Simulation summary

Pb6SSe3Te2 (P3m1), neutral S vacancy, 48-atom cell; GGA-PBEsol; calculated gap between filled and empty levels 0.000 eV
HfZrSi2O8 (I-4), N substituting for O (site 1 of 2), 1 in 16; PBE0; calculated gap between filled and empty levels 3.704 eV; net spin moment of the cell 1 μB; largest spin moment on one atom 0.550 μB
β-Li3PO4 (Pmn2_1), point defect F_O (site 2 of 3), site fraction 1/16; HSE06@PBE; calculated gap between filled and empty levels 2.776 eV; net spin moment of the cell 1 μB; largest spin moment on one atom 0.272 μB
yttrium scandium aluminum nitride YSc2AlN4 (C2), point defect Ge_Al (site 2 of 2), 16.7% Ge doping; GGA-PBEsol; calculated gap between filled and empty levels 0.000 eV